First-principles data

the reaction Ti(CH3)Cl3* + SiI3* → Ti(CH3)Cl2* + SiClI3* on Si-terminated C54-TiSi2(111)
functional: RPBE//rev-vdW-DF2
remark: this method puts whole depositions too far uphill; a pose that displaces a surface atom is lower
ΔE of reaction with adsorbates at infinite separation: 1.22 eV

aqueous species In(NH₃)₃(OH)(H₂O)₂²⁺, S = 0 state in an octahedral environment
functional: ωB97M-V/SMD//B3LYP-D4 with 12 explicit outer waters
intrinsic atomic orbital charge summed over the explicit outer waters: 0.28 e

pristine Ru(0001) compared with an amorphous Si₃N₄ surface carrying 4.3 NH₂ and 4.3 NH groups per nm², initial uptake of tricarbonyl(2,3-dimethylbutadiene)ruthenium after the inhibitor acetylacetone (enol) (100 Pa; a layer with a one-molecule gap in each cell wherever it stays), under 10 Pa of precursor
functional: transition-state theory on r2SCAN+rVV10 (no better than guessing on published processes)
remark: this method missed its lab check on sticking probabilities; first steps on ideal surfaces, not a film's selectivity; one patch of a glass that a learned potential made; the slab has a lower form; this approach missed its lab check on selectivity; uptake on Ru(0001) may be too high
decadic logarithm of the uptake rate ratio r(Ru(0001))/r(Si₃N₄) at 150 °C: 17.0
decadic logarithm of the uptake rate ratio r(Ru(0001))/r(Si₃N₄) at 250 °C: 14.6
decadic logarithm of the uptake rate ratio r(Ru(0001))/r(Si₃N₄) at 350 °C: 12.9

an extra Co atom in porous organosilicate glass (SiCOH) with two methyl groups to three Si, mean over cells' lowest sites
functional: PBEsol on r2SCAN geometries
remark: not checked against measurements; the glass is a bond-switching model; this method may prefer other sites
donor level (+/0) above Ev: 3.34 eV
acceptor level (0/−) above Ev: 4.68 eV

Al_In point defect close to the interface of amorphous Al₂O₃ on amorphous In₃GaZn₂O₈, 0.1 Å from interface 1 on the amorphous Al₂O₃ side
functional: HISS
remark: one site in one model; a metastable level in HSE06; the same calculation in HSE06 missed its lab check
Fermi level above the amorphous In₃GaZn₂O₈ VBM at which charge states +2 and +1 have equal formation energy: 1.81 eV
Fermi level above the amorphous In₃GaZn₂O₈ VBM at which charge states +1 and 0 have equal formation energy: 1.20 eV

hexagonal cobalt (Co) (P6₃/mmc), Si_Co at a basal <a>-type edge dislocation, dislocation with 1/3⟨11-20⟩ Burgers vector on the (0001) slip plane, line parallel to ⟨1-100⟩, supercell length 8.7 Å per defect along the line
functional: RPBE
remark: the same calculation in r2SCAN missed its lab check in other metals
binding energy to the dislocation (positive = attractive): 0.22 eV

tetragonal (P4mm) PbTiO₃(001) sandwiched between short-circuited Pt(001) electrodes, 21 cation planes thick, ending in PbO, fcc Pt strained to fit the film, abrupt single-domain model, planes counted from the interface that the polarization points away from
functional: r2SCAN+rVV10
remark: not checked against measurements
out-of-plane polar cation–anion displacement δz in cation plane 19: 0.46 Å
out-of-plane polar cation–anion displacement δz in cation plane 20: 0.33 Å
out-of-plane polar cation–anion displacement δz in cation plane 21: 0.48 Å

[Ni(CH₂N₅)(OH)(H₂O)₄](aq), octahedral, triplet, ligand bound by 1 ring N; ligand, in any protonation state: 5-aminotetrazolate
functional: ωB97M-V/SMD//B3LYP-D4 with no outer waters
net atomic charge of nickel from intrinsic atomic orbitals: 1.37 e
intrinsic atomic orbital charge on the 5-aminotetrazolate ligand: -0.78 e
average H2O ligand charge (IAO): 0.06 e
hydroxo ligand charge q(OH) from IAO population analysis: -0.81 e
IAO charge on the most positive H: 0.427 e
atomic spin population of nickel: 1.77

gas-phase dissociative ionization e⁻ + Nb(NMe2) → Nb⁺ + NMe2 + 2 e⁻
functional: CCSD(T)//ωB97X-D3(BJ)
remark: not checked against measurements; an atom's spin-orbit lowering may be too small
Eth (thermochemical, 0 K): 10.33 eV

the reaction Ni(CO)* → Ni* + CO* on Ni(111)
functional: r2SCAN+rVV10//rev-vdW-DF2
remark: this method puts whole depositions too far uphill
ΔE of reaction with adsorbates at infinite separation: 0.11 eV

reaction Ru(EtCp)2* → Ru(EtCp)* + (EtCp)* on Ru(10-15)
functional: r2SCAN+rVV10//rev-vdW-DF2
remark: this method puts whole depositions too far uphill
ΔE of reaction with adsorbates at infinite separation: -2.47 eV

amorphous phase of In-Ga-Zn-O with 5:1:6 cation stoichiometry, O atom (bonded to 1 In and 3 Zn; 3.54 Å from the defect) at interstitial H (charge +1; as a hydroxyl; nearest metals In at 2.6 Å, In at 2.6 Å, In at 2.7 Å, In at 2.8 Å and Zn at 3.5 Å)
functional: HSE06 on r2SCAN geometries
remark: such values missed their lab check; a learned potential made the glass; includes a lasting rearrangement of the glass
nuclear quadrupole coupling constant C_Q of ¹⁷O: -1.27 MHz

ZrNiAl-type YPdAl, DFT-r2SCAN optimised crystal structure
functional: LAK + Boltzmann transport with a constant relaxation time
remark: the same calculation in r2SCAN missed its lab check on Hall coefficients for a constant mean free path; may not be converged; so anisotropic that a polycrystal's value can lie far from the mean
ordinary RH at 295 K (H ∥ a, low-field limit, negative if electron-like): 1.97 ×10⁻¹⁰ m³/C
ordinary part of the weak-field Hall coefficient at 295 K for H//c (RH < 0 if electron-like): 0.179 ×10⁻¹⁰ m³/C
ordinary RH at 295 K (low-field limit, directional average, negative if electron-like): 1.38 ×10⁻¹⁰ m³/C

La replacing Al at the 180° (112̄0) DW in wurtzite-phase AlN, armchair IDB, q = 0, 107 Å² of boundary per defect
functional: r2SCAN on r2SCAN+rVV10 geometries
remark: not checked against measurements; a deeper place may be missing
defect–wall interaction energy, with attraction counted as positive: 0.052 eV

gas-phase reaction Si(OEt)4 → SiH(OEt)3 + MeCHO
functional: PBE0-D3(BJ)
remark: not checked against measurements
298 K reaction enthalpy: 186.7 kJ/mol
reaction entropy change at 298 K, 1 bar: 203 J/(mol K)

CH₃CHCH(ads) → CH₃CCH(ads) + H(ads) on the Mo(111) surface
functional: harmonic transition-state theory on r2SCAN+rVV10//rev-vdW-DF2
remark: the same calculation in rev-vdW-DF2 missed its lab check on barriers
log10 of the rate constant of the forward reaction in s⁻¹ at 200 °C: 11.0
log10 of the rate constant of the forward reaction in s⁻¹ at 300 °C: 11.4
log10 of the rate constant of the forward reaction in s⁻¹ at 400 °C: 11.7
log10 of the reverse rate coefficient in s⁻¹ per surface site at 300 °C, for unit coverages of the reacting species: 3.5

amorphous SiO₂ (4.1 OH/nm²) after the reaction Mo(CO)₆ → Mo(CO)₅* + CO, H2 adsorbed, 1.45 nm² surface unit cell
functional: transition-state theory on r2SCAN+rVV10
remark: not checked against measurements; one patch of a glass that a learned potential made; the slab has a lower form
log₁₀ of the Arrhenius prefactor for desorption of the intact molecule, in s⁻¹, at 250 °C: 11.3
log10 of the first-order rate constant for molecular desorption in s⁻¹ at 150 °C: 11.5
log10 of the first-order rate constant for molecular desorption in s⁻¹ at 250 °C: 11.5
log10 of the first-order rate constant for molecular desorption in s⁻¹ at 350 °C: 11.5
log10 of the first-order rate constant for molecular desorption in s⁻¹ at 450 °C: 11.4

beta-silicon nitride (P6₃/m), Si–vacancy defect pair (Si_{N}–v_{N}), charge -3, spin 1/2, on the N site with 3 Si at a mean 1.74 Å and the N site with 3 Si at a mean 1.74 Å, about C1 symmetry, nucleus: Si with 4 N at 1.71 to 1.75 Å, 3.23 Å from the atom with the most spin
functional: DD-PBE0 on HSE06 geometries
remark: the isotropic part lacks core polarization
²⁹Si isotropic hyperfine coupling constant: -51.3 MHz
²⁹Si anisotropic HFCC A_aniso (A∥ = A_iso + 2A_aniso): -2.75 MHz

gaseous Sn(OMe)2, name: dimethoxotin
functional: ωB97M-V//ωB97X-D3(BJ)
energy change of the cation on relaxation from the neutral geometry (with rearrangement): -1.03 eV
anion relaxation energy (E_relaxed − E_neutral geometry): -0.28 eV

amorphous gallium zinc oxide with an atomic Ga:Zn ratio of 1:1, Ga atom (bonded to 4 O; 2.42 Å from the defect) at interstitial H (charge -1; as a hydroxyl; nearest metals Ga at 2.2 Å, Ga at 2.4 Å, Zn at 2.4 Å, Zn at 2.6 Å and Zn at 2.7 Å)
functional: r2SCAN
remark: such values missed their lab check; a learned potential made the glass; metals trap two of the electrons, and in HSE06 such forms are almost never as stable as charge +1; includes a lasting rearrangement of the glass
nuclear quadrupole coupling constant C_Q of ⁷¹Ga: 18.3 MHz
EFG tensor asymmetry: 0.49

5-layer stack of MoS2 in AbA BcB AbA BcB CbC stacking, stacking sequence read from the bottom up, capital letters denote anions
functional: rev-vdW-DF2
remark: not checked against measurements
site-averaged electrostatic potential difference φ_2 − φ_1 (layers indexed bottom to top): -51.2 mV
site-averaged electrostatic potential difference φ_3 − φ_2 (layers indexed bottom to top): 60.4 mV
site-averaged electrostatic potential difference φ_4 − φ_3 (layers indexed bottom to top): -62.2 mV
site-averaged electrostatic potential difference φ_5 − φ_4 (layers indexed bottom to top): -10.2 mV

AuCu3-type YIn3 (Pm-3m), r2SCAN structure
functional: r2SCAN+SOC
⟨vF⟩: 9.48 ×10⁵ m/s

H interstitial in amorphous Ga-Zn-O (Ga:Zn = 2:1), 168-atom model no. 1, EF = E_CBM, chemical potential from ½H₂
functional: HISS
remark: a learned potential made the glass; the activation energy is too high, to judge by measurements; the highest saddle's energy is only estimated
formation energy of the most stable site plus percolation barrier for migration, charge +1: 1.63 eV

reaction NiHI(g) + e⁻ → NiI⁻(g) + H(g)
functional: PBE0-D3(BJ)//ωB97X-D3(BJ)
remark: not checked against measurements; a ground state's spin is unsure
Eth (thermochemical, 0 K): 0.73 eV

two-atom system of uncharged Sr and Cs in free space, most stable electronic state found, E = 0 for the dissociated atoms
functional: scalar-relativistic LDA
remark: not checked against measurements
interaction potential at an internuclear distance of 0.35 Å: 8131.2 eV
interaction potential at an internuclear distance of 0.4 Å: 5566.6 eV
interaction potential at an internuclear distance of 0.45 Å: 3975.0 eV
interaction potential at an internuclear distance of 0.5 Å: 2949.6 eV
interaction potential at an internuclear distance of 0.6 Å: 1717.6 eV
interaction potential at an internuclear distance of 0.7 Å: 1016.4 eV

otherwise H-covered Si(110), band of the bend of SiH bonded to three Si (2 modes per cell) at the reacting site after the step SiH3* → SiH* + H2(g) (at two bonded surface atoms (Si-SiH3 and Si-H)), 1.3 nm² cell
functional: r2SCAN+rVV10
remark: not checked against measurements; this method's intensities are noisy on Si and Ge, and weak ones by twofold or more; the product may have lower forms
out-of-plane IR intensity per cell: 2.8 km/mol

CsCl-type nickel monoaluminide, P at the Ni position
functional: RPBE
remark: not checked against measurements
diagonal component of the isotropic elastic dipole tensor, P11 = P22 = P33 (positive for lattice expansion): 4.8 eV

gaseous PH(CF3), name: hydrido(trifluoromethyl)phosphorus
functional: ωB97M-V//ωB97X-D3(BJ)
remark: not checked against measurements
vertical ionization energy: 10.19 eV
adiabatic ionisation potential (AIP) for forming the rearranged cation: 8.24 eV
vertical electron affinity: 1.92 eV
AEA: 2.09 eV
VDE of the anion: 2.21 eV

SiMe3(NEt2) adsorbed on hydroxylated anatase TiO2(001), with 4.7 terminal OH per nm², coverage 0.78 per nm², reacted: SiC7H20N (with H from the surface, unbound)
functional: RPBE-D3//r2SCAN+rVV10
remark: not checked against measurements; the real surface's reconstruction is left out; other products may be lower
reactive adsorption energy relative to the gas-phase molecule (negative = exothermic): -1.38 eV

one Mo atom on free-standing monolayer 1T-PtS2 with two S vacancies, one in each face and as close as they can be
functional: r2SCAN+rVV10
remark: this method missed its lab check; includes a lasting relaxation of the sheet; the empty opening is metastable; a lower state that displaces an atom of the sheet isn't counted
binding energy at the most stable site, relative to the free atom (positive = bound): 4.57 eV
energy at the most stable site relative to bulk Mo: 1.43 eV
most favourable site energy, adatom on the perfect sheet taken as zero: -2.65 eV

underdense amorphous InGaZnO₄ of density 5.24 g/cm³, Zn atom (bonded to 4 O at 1.95 to 2.08 Å), defect-free, melt-quenched sample 1
functional: r2SCAN
remark: such values missed their lab check; a learned potential made the glass
⁶⁷Zn NQCC (C_Q): -19.5 MHz
EFG tensor asymmetry: 0.39

amorphous Al2O3 with 7.2 OH per nm², MoOCl4 adsorbed on a full inhibitor layer of (dimethylamino)trimethylsilane (bound by SiMe3(NMe2) + H* → SiC3H9* + C2H7N; 2.7 per nm²), 1.11 nm² cell, gas at 10 Pa
functional: transition-state theory on rev-vdW-DF2//r2SCAN+rVV10
remark: not checked against measurements; one patch of a glass that a learned potential made; the slab has a lower form; with estimated vibrations
log10 θ_mol,eq (fractional, non-reactive) at 400 °C: -9.0